Task: estimate the HISS result for interstitial hydrogen in amorphous indium gallium zinc oxide (In:Ga:Zn = 1:1:2) (162-atom sample no. 5, Fermi level at the conduction band minimum, against ½H2) (remark: a learned potential made the glass; the activation energy is too high, to judge by measurements).
Answer: lowest formation energy plus long-range migration barrier (charge +1) 0.69 eV

Q: What does LDA give for wurtzite GaN alloyed with Zn and Zr at 12.5% and 12.5% of the cation sites, respectively (stress-free, one quasi-random Ga36Zn6Zr6N48 cell) (remark: not checked against measurements)?
A: The longitudinal sound speed along c at open circuit is 7.06 km/s.

Task: estimate the ωB97M-V//r2SCAN+rVV10 result for Ta(NMe2)5 adsorbed on bare InP(110) (coverage 0.68 per nm², intact) (remark: the same calculation in r2SCAN+rVV10 missed its lab check).
Answer: adsorption energy (negative if bound) -1.64 eV

Q: What does ωB97X-D3(BJ) give for the TS for gas-phase protolytic ligand exchange between NbF₅ and CH₃CH(CH₃)OH forming Nb(CH₃CH(CH₃)O)F₄ with release of HF (singlet path)?
A: The magnitude of the imaginary frequency is 438 cm-1 and the total Hirshfeld charge on the first reactant's atoms is -0.09 e.

Q: What does r2SCAN+rVV10 on rescaled rev-vdW-DF2 geometries give for B absorbed interstitially just under the (110) surface of Ta (1.6 B atoms/nm², most stable site up to 2.15 Å deep) (remark: the same calculation in rev-vdW-DF2 missed its lab check on pure metals)?
A: The absorption energy (B taken from gaseous BH3 minus 3/2 H2, negative if exothermic) is -1.29 eV and the energy relative to B on the surface is -0.06 eV.

Q: What does ωB97M-V//PBE0-D3(BJ) give for the gas-phase reaction SiH3(NHMe) → SiH4 + HN=CH2 (remark: not checked against measurements)?
A: The activation enthalpy at 298 K (one step) is 337.7 kJ/mol, the Gibbs energy of activation at 298 K and 1 bar (one step) is 343 kJ/mol, the Gibbs energy of activation at 500 K and 1 bar (one step) is 346 kJ/mol and the Gibbs energy of activation at 700 K and 1 bar (one step) is 348 kJ/mol.

Task: estimate the r2SCAN molecular dynamics result for one impact of a neutral 5 eV H atom on adsorbate-free Mo(110) (incident along the normal, aimed at a point 0.1 Å from the highest Mo atom, on a line that passes 0.10 Å from Mo at the top and 1.47 Å from Mo 2.1 Å below the top, slab at 0 K, depths below the host's highest atom, negative above it) (remark: one trajectory, not a mean; leaves out the loss to the electrons, which may be larger).
Answer: kinetic energy of the slab (at 10.5 fs) 0.21 eV and kinetic energy of the slab (at 56 fs) 0.05 eV

Q: What does transition-state theory on ωB97M-V//r2SCAN+rVV10 give for the reaction Ru(EtCp)2 → Ru(EtCp)* + EtCp* (Ru(EtCp)2 = bis(ethylcyclopentadienyl)ruthenium) on amorphous Ta2O5 with 4.7 OH per nm² (1.27 nm² cell, gas at 10 Pa) (remark: r2SCAN+rVV10 missed its lab check on sticking probabilities; a lower path may exist; one patch of a glass that a learned potential made; the product can fall back, so it assumes a further step that takes 1 s; the slab has a lower form; with estimated vibrations)?
A: The log10 of the net rate per site in s⁻¹, ignoring competing reactions (150 °C) is -32.6, the log10 of the net rate per site in s⁻¹, ignoring competing reactions (250 °C) is -27.2, the log10 of the net rate per site in s⁻¹, ignoring competing reactions (350 °C) is -25.2 and the log10 of the net rate per site in s⁻¹, ignoring competing reactions (450 °C) is -23.8.

Task: estimate the ωB97M-V/C-PCM//B3LYP-D4 result for In–N bond cleavage in In(OH)₂(H₂O)-NHIn(OH)₂(H₂O) (a cluster model of InN) by H₃PO₄ in aqueous solution (3 further explicit waters, etchant at 1 mol/L, an alternative to the lowest path found, a path on which the metal first binds the new group) (remark: this method missed its lab check; the metal has fewer neighbors than in many solids, so may react far more easily than its film; the metal may hold too few waters; ωB97M-V's barriers on metals are below measured ones; forms with a further bridge, which can be much lower, were left out).
Answer: Gibbs energy barrier at 25 °C (largest rise from the reactants or any minimum reached first) 88.3 kJ/mol

Task: estimate the transition-state theory on HSE06-D3(BJ)//r2SCAN+rVV10 with a ωB97M-V cluster correction result for the etch step Cl2(g) → Cl (held as an anion, near the surface but with no covalent bond to it) + Cl (on the site's own Si and its neighbour Ge), with the surface's Si-Ge parted (the first reaction of Cl2 near the Si-Ge back bond of (*Ge)(*GeCl)(*Si)SiCl) on Cl-terminated Si₀.₅Ge₀.₅(100)-(2×1) surface with one Cl per dimer atom (1.22 nm² cell) (remark: r2SCAN+rVV10 missed its lab check on barriers; another bond may react more easily; one random arrangement of the alloy).
Answer: log10 of the rate of crossing the barrier in s⁻¹ (from the gas at 1 Torr, per free site, 25 °C) -10.9, log10 of the rate of crossing the barrier in s⁻¹ (from the gas at 1 Torr, per free site, 250 °C) -5.2, log10 of the rate of crossing the barrier in s⁻¹ (from the gas at 1 Torr, per free site, 600 °C) -2.0, log10 of the rate constant of crossing the barrier in s⁻¹ (from the adsorbed state, 25 °C) -3.8 and log10 of the rate constant of crossing the barrier in s⁻¹ (from the adsorbed state, 250 °C) 2.9

Q: What does binary-encounter-Bethe (BEB) theory on Hartree-Fock orbitals with an ωB97M-V threshold give for gaseous ZnCl(NEt2) (name: chloro(diethylamido)zinc) (remark: not checked against measurements)?
A: The peak total electron-impact ionization cross section is 18.3 Å² and the electron energy at the peak of the ionization cross section is 78 eV.

Q: What does r2SCAN+rVV10 give for yttrium-doped wurtzite AlN (33.3% of cation sites) ((0001) film at +1% biaxial strain, one quasi-random Al32Y16N48 cell, single domain) (remark: not checked against measurements)?
A: The piezoelectric constant e33 is 2.25 C/m², the piezoelectric constant e31 is -0.75 C/m², the piezoelectric constant e15 is -0.35 C/m² and the piezoelectric constant e31,f of a clamped film is -1.96 C/m².

Q: What does r2SCAN+rVV10 give for Sb_4 on NH-terminated TiN(111), NH filling every site of the next N layer (lowest flat-lying form) (remark: an idealized termination)?
A: The shortest Sb-Sb distance within the cluster is 2.77 Å, the shortest distance to a surface H atom is 2.85 Å, the net Bader charge on the cluster is -0.45 e, the net Hirshfeld spin moment on the cluster is 0.6 μB and the adhesion energy against the free cluster frozen in this shape (positive if bound) is 1.39 eV.

Q: What does r²SCAN give for Cu (fcc) sigma-3 (111)[11̄0] symmetric tilt grain boundary containing C (most stable interstitial site, one solute atom per 0.66 nm²) (remark: this method missed its lab check)?
A: The segregation energy from an interstitial site in bulk Cu (negative if bound) is -0.04 eV.

Task: estimate the unimolecular rate theory on CCSD(T)//PBE0-D3(BJ) result for gaseous HCl (10 Pa in 100 Pa of N2) (remark: the same calculation in ωB97M-V missed its lab check on main-group rates).
Answer: log10 of an upper bound on the total one-step unimolecular decomposition rate in s⁻¹ (100 °C) -52.2, log10 of an upper bound on the total one-step unimolecular decomposition rate in s⁻¹ (200 °C) -39.7, log10 of an upper bound on the total one-step unimolecular decomposition rate in s⁻¹ (300 °C) -31.6 and log10 of an upper bound on the total one-step unimolecular decomposition rate in s⁻¹ (400 °C) -25.9

Q: What does B2GP-PLYP-D3(BJ)//ωB97X-D3(BJ) give for OH⁻ formation from TaO₂(OH) by gas-phase DEA with loss of neutral TaO₂ (remark: not checked against measurements)?
A: The thermochemical threshold energy at 0 K is 3.17 eV.

Task: estimate the CCSD(T)//ωB97X-D3(BJ) result for the gas-phase dissociative ionization e⁻ + Al(MeCp)Me → AlMe⁺ + MeCp + 2 e⁻ (remark: not checked against measurements).
Answer: thermochemical threshold energy at 0 K 9.76 eV

Task: estimate the r²SCAN result for an O atom (neighbours Ga at 1.89 Å (which has 5 O), In at 2.11 Å (6 O), In at 2.14 Å (5 O); 2.81 Å from the defect) at an O vacancy holding one H (charge -1; as H on metal; the missing O was bonded to 1 In and 2 Ga; nearest metals Ga at 1.9 Å, In at 2.0 Å, Ga at 2.4 Å, Ga at 3.4 Å and Ga at 3.6 Å) in amorphous In-Ga oxide (In:Ga = 1:5) (remark: such values missed their lab check; a learned potential made the glass; metals trap two of the electrons, and in HSE06 such forms are almost never as stable as charge +1).
Answer: quadrupole coupling C_Q of ¹⁷O 3.27 MHz and field-gradient asymmetry η 0.56

Q: What does r2SCAN-D4//ωB97X-D3(BJ) give for the gas-phase dissociative electron attachment e⁻ + SbMe2(NHMe) → SbMe2 + NHMe⁻ (remark: not checked against measurements)?
A: The thermochemical threshold energy at 0 K is 2.01 eV.

Task: estimate the HSE06 result for the Cl_S substitution with a neighbouring V_S on the far side of free-standing 1L 2H-MoS₂ (remark: such sites, shapes and spins missed their lab check).
Answer: net spin moment (charge +1) 0.0 μB, distance from the Cl atom to its nearest neighbour, Mo (charge +1) 2.41 Å, Bader charge of the Cl atom (charge +1) -0.51 e, net spin moment (charge 0) 1 μB, distance from the Cl atom to its nearest neighbour, Mo (charge 0) 2.41 Å and Bader charge of the Cl atom (charge 0) -0.54 e

Q: What does r2SCAN+rVV10 give for BH₃ on an otherwise clean Co(0001) surface (coverage 1.19 per nm², intact) (remark: this method missed its lab check; counts from the monomer, though the vapour can be largely dimers)?
A: The adsorption energy (negative if bound) is -2.41 eV.

Task: estimate the PBEsol result for the asymmetric 40.5° grain boundary (5 -14 3)/(-5 -13 6) (Σ23) in bcc Nb (remark: not checked against measurements; may depend on the cell's size).
Answer: grain boundary energy 1.26 J/m²

Q: What does HISS give for an interstitial O2 molecule in amorphous In-Zn oxide (In:Zn = 1:3) (at a site beside a void where it rests at charge 0 as a triplet O2 molecule, with O bonded to no metal, and O bonded to Zn at 2.47 Å) (remark: a learned potential made the glass; not checked against measurements, and a related check on crystals missed; one site in one model; includes a lasting rearrangement of the glass)?
A: The transition level below conduction band (0/-2) is 0.84 eV and the transition level below conduction band (-1/-2) is 0.68 eV.

Task: estimate the RPBE//rev-vdW-DF2 result for the reaction cyclo[C(CHCH3)CHCHCHCH]* → cyclo[C(CH)CHCHCHCH]* + CH3* on Ni-terminated δ-Ni2Si(100) (axes b < a < c) (remark: not checked against measurements).
Answer: reaction energy (each species adsorbed separately) 0.77 eV